r²SCAN+rVV10 run on FeSbO4 [I4_1md, no. 109], +1.2% biaxial strain in the (001) plane finished: theoretical minimum direct band gap = 1.468 eV
HSE06+D3(BJ) run on WSnS3Se [R3m, no. 160] finished: theoretical minimum direct band gap = 1.627 eV
PBEsol run on alpha-SrSiO3, +2.4% uniaxial strain along [010], other dimensions held finished: theoretical minimum direct band gap = 4.601 eV
evGW@r²SCAN run on BeCdSeTe [R3m, no. 160] finished: theoretical minimum direct band gap = 1.703 eV
HSE06 run on BaMgAsH [P4/nmm] finished: theoretical minimum direct band gap = 2.136 eV, isotropic shear modulus μ (Hill approximation) = 26.68 GPa, polycrystalline Young's modulus (Hill) = 65.12 GPa, c11 = 95.26 GPa, c12 = 12.36 GPa, c13 = 25.50 GPa
HSE06 run on RbN3 [R-3m, no. 166] finished: theoretical minimum direct band gap = 5.529 eV
HSE06 run on SrBi2TiO6 [R3], at 3 GPa finished: theoretical minimum direct band gap = 4.096 eV, directionally averaged hole effective mass (harmonic mean) = 2.450 mₑ
HISS run on ordered Ga0.5In0.5As0.75Sb0.25 [P3m1, no. 156] (remark: doubtful) finished: theoretical minimum direct band gap = 0.334 eV